First-principles data

DFT-PBE gives rhombohedral V3MnAg2O8 (R3m, no. 160) (remark: not the ground state) a theoretical Eg of 0.42 eV.